Computed values

| crystal | system | theory | remark | a_iso(¹⁴N) [MHz] | ¹⁴N anisotropic hyperfine constant b (A∥ = a + 2b) [MHz] | quadrupolar coupling constant CQ for nitrogen-14 [MHz] | integrated spin magnetization in the atom's Voronoi volume [electrons] |
|---|---|---|---|---|---|---|---|
| β-silicon nitride | defect pair of hydrogen in an interstitial position and a substitutional phosphorus impurity at the silicon site, charge +1, spin 1/2, about C1 symmetry, nucleus: N with 1 P at 1.66 Å and 2 Si at 1.79 Å, 2.47 Å from the atom with the most spin | DD-PBE0 on HSE06 geometries | this charge is never the stable one | 4.03 | 2.05 | -3.19 | 0.032 |